{"formula": "trigonal MoReS2Te2", "sg": "P3m1, trigonal", "case": "rhenium-site niobium (site 1 of 2), 1 of 6 replaced", "xc": "r2SCAN+D3(BJ)", "near-Fermi-level density of states (DOS, window half-width ≈ 0.4 eV) [states/eV per atom]": 0.383}